Computed values

rev-vdW-DF2 gives adsorbed SiHCl2 on the silicon-terminated (210) surface of HfSi (indexed with b < c < a) (remark: this method missed its lab check) a formation energy E_f with respect to gaseous HCl, SiH4 and H2 of -3.28 eV. rev-vdW-DF2 predicts that the reaction MoO2(acac)2* + H* → MoO2(acac)* + Hacac* on Mo(110) precovered with 9.1 H per nm² (1.75 nm² cell, Hacac: acetylacetone (enol), acac: acetylacetonate) (remark: this method missed its lab check on clean surfaces' barriers; the barrier may be too high, as the path starts above the reactants' lowest state; the barrier may be too low, as DFT didn't follow the whole path; a lower path may have been missed; DFT didn't follow the whole path) has an activation barrier from reactants adsorbed at infinite separation of 2.18 eV. scalar-relativistic r2SCAN gives a free pair of neutral sodium and rubidium atoms (lowest-lying state found, rV(r)/(Z_1Z_2) in atomic units) (remark: not checked against measurements) a φ(r = 0.5 Å) of 0.0733, a φ(r = 0.6 Å) of 0.0514, a φ(r = 0.7 Å) of 0.0354, a φ(r = 0.8 Å) of 0.0249, a φ(r = 0.9 Å) of 0.0182 and a φ(r = 1 Å) of 0.0137. detailed balance with unit sticking on rev-vdW-DF2 predicts that CH3Cl on Si-terminated C54-TiSi2(111) (remark: this method missed its lab check on binding energies) has a log₁₀ of the desorption rate coefficient in s⁻¹ at 200 °C of 12.4, a log₁₀ of the desorption rate coefficient in s⁻¹ at 300 °C of 12.8 and a log₁₀ of the desorption rate coefficient in s⁻¹ at 400 °C of 13.0.